formula  case  method  remark  result
hydroxylated bixbyite In2O3(111), with 3.4 bridging OH per nm²  surface O atom (bonded to In, and to W of the adsorbate; 0.6 Å above the adsorbate-free surface's top heavy atom) beside the adsorbed product of the step O-H* + WF6 → O-WF5* + HF, coverage 0.56 per nm²  PBEsol ΔSCF on r²SCAN+rVV10 geometries  its lab check passed, but had no case like this; the product may have lower forms; less sure, as electrons probably drifted into a level that the hole pulls down  O 1s BE (vs. E_vac of the adsorbate-free surface, one-point calibration to experiment) 536.26 eV; oxygen 1s core-electron binding energy shift (ΔCEBE) from the same level in the substrate 2.20 eV
hydroxylated monoclinic ZrO2(-111), with 4.5 bridging OH per nm²  surface O atom (bonded to H and Zr, and to Si of the adsorbate; 0.9 Å above the adsorbate-free surface's top heavy atom) beside intact adsorbed SiH3(NiPr2), coverage 0.75 per nm²  r²SCAN ΔSCF on r²SCAN+rVV10 geometries  its lab check passed, but had no case like this; a bond of the surface opens  O 1s BE (vs. E_vac of the adsorbate-free surface, one-point calibration to experiment) 536.78 eV; oxygen 1s core-electron binding energy shift (ΔCEBE) from the same level in the substrate 2.12 eV; ΔBE_initial(O 1s) vs. substrate peak 0.85 eV; relaxation contribution to the O 1s chemical shift with respect to the substrate peak 1.27 eV
clean m-HfO2(001)  O atom (in HO2; bonded to O, and to Hf of the surface) of reacted H2O2 (split into HO2 (on Hf) and H (on O)), coverage = 0.95/nm2  r²SCAN ΔSCF on r²SCAN+rVV10 geometries  its lab check passed, but had no case like this; the surface is metastable, as it has a lower form; other products may be lower; less sure, as electrons probably drifted into a level that the hole pulls down  O 1s BE (vs. E_vac of the adsorbate-free surface, one-point calibration to experiment) 537.97 eV; oxygen 1s core-electron binding energy shift (ΔCEBE) from the same level in the substrate 1.92 eV; relaxation contribution to the O 1s chemical shift with respect to the substrate peak 0.58 eV
hydroxylated anatase TiO2(001), with 4.7 terminal OH per nm²  O atom (in CHO2; bonded to C, and to Ti of the surface; one of 2 alike) of the adsorbed product of the step OH* + HCOOH → O2CH* + H2O, coverage 0.78 per nm²  PBEsol ΔSCF on r²SCAN+rVV10 geometries  the real surface's full reconstruction is left out; the product may have lower forms  O 1s BE (vs. E_vac of the adsorbate-free surface, one-point calibration to experiment) 538.04 eV; oxygen 1s core-electron binding energy shift (ΔCEBE) from the same level in the substrate 2.36 eV
(2×2) adatom and rest-atom reconstruction of bare Si(111)  O atom (bonded to H and C) of intact adsorbed acetic acid, coverage = 0.65/nm2  PBEsol ΔSCF on r²SCAN+rVV10 geometries  the real surface's full reconstruction is left out; at best metastable, as a reacted form is lower; a bond of the surface opens  O 1s BE (vs. E_vac of the adsorbate-free surface, one-point calibration to experiment) 537.69 eV
hydroxylated (0001) surface of wurtzite ZnO with 5.6 bridging OH groups per nm²  surface O atom (bonded to 2 H and Zn; donating an H bond to O; 0.6 Å above the adsorbate-free surface's top heavy atom) beside reacted TaCl5 (split into Cl4Ta (on O and Zn) and Cl (on Zn)), coverage = 0.92/nm2  HSE06 ΔSCF on r²SCAN+rVV10 geometries  its lab check passed, but had no case like this; the slab has an unscreened polarization field; the slab's own field lowers the top's lines by roughly 0.2 eV against the substrate's; other products may be lower  O 1s BE (vs. E_vac of the adsorbate-free surface, one-point calibration to experiment) 536.86 eV; oxygen 1s core-electron binding energy shift (ΔCEBE) from the same level in the substrate 3.74 eV
hydroxylated hexagonal La2O3(0001), with 10.0 OH per nm²  surface O atom (bonded to H and 3 La; donating an H bond to F; 0.2 Å below the adsorbate-free surface's top heavy atom) beside reacted ClF3 (split into ClF2 (on La) and F (on La)), coverage 0.83 per nm²  r²SCAN ΔSCF on r²SCAN+rVV10 geometries  its lab check passed, but had no case like this; one of several forms of this termination; the surface is metastable, as it has a lower form; other products may be lower; a little less sure, as it converged slowly  O 1s BE (vs. E_vac of the adsorbate-free surface, one-point calibration to experiment) 533.86 eV
bare α-Al2O3(0001)  O atom (bonded to C and Ti, and to Al of the surface; one of 3 alike) of intact adsorbed Ti(OMe)4, coverage 0.73 per nm²  HSE06 ΔSCF on r²SCAN+rVV10 geometries  its lab check passed, but had no case like this  O 1s BE (vs. E_vac of the adsorbate-free surface, one-point calibration to experiment) 537.49 eV; oxygen 1s core-electron binding energy shift (ΔCEBE) from the same level in the substrate 2.26 eV